DFT results

At the RPBE//r²SCAN+rVV10 level, the reaction Si(OH)(OtBu)3 → Si(OtBu)3* + OH* (Si(OH)(OtBu)3 = tris(tert-butoxy)(hydroxy)silane) on pristine W(110) (simulation cell cross-section 1.13 nm²) (remark: r2SCAN+rVV10 missed its lab check on barriers; crowded by its periodic images; the adsorbed molecule has a nearly broken bond; the saddle may be that of another motion) shows a ΔE‡ (from the adsorbed state) of 0.05 eV.
At the HSE06 on r²SCAN+rVV10 geometries level, h-BN-like AlN with 33.3% Cr substitution on the cation sublattice, layers constrained to be planar (σ = 0, single SQS configuration, Al32Cr16N48) (remark: not checked against measurements; a structure has almost no gap, so the k-mesh may be too coarse; an electronic state is unsure; sensitive to the k-mesh or electronic state) shows a relative energy (wurtzite phase = 0) of -10.6 meV per formula unit.
According to LAK on r²SCAN geometries, an In atom (bonded to 6 O at 2.14 to 2.40 Å) in amorphous multicomponent oxide with In, Ga and Zn cations in a mole ratio of 2:1:1 (quenched, defect-free, sample ID 1) (remark: such values missed their lab check, which had only other elements; a learned potential made the glass) has a quadrupole coupling constant C_Q of ¹¹⁵In of -197 MHz.
At the scalar-relativistic MP2 level, an isolated Na⁰–Ni⁰ atom pair (energies in the center-of-mass system, collision at zero impact parameter, lowest state found) (remark: not checked against measurements) shows an internuclear separation at closest approach for E = 3000 eV of 0.2776 Å.